First-principles data

derived from evGW0 from r2SCAN and from G0W0 from r2SCAN gives Hf2ON2 [P1] a ΔE_g (evGW₀ − G₀W₀) of 0.11 eV.